Computed values

| Compound | Symmetry | Functional | Remark | Energy of mixing from Cs4TlCl5 and Cs4TlI5 in the I4 structure [meV/atom] |
|---|---|---|---|---|
| Cs4TlI3Cl2 | P1 | HISS+SOC | doubtful: it includes the strain energy of another functional's geometry | 12.67 |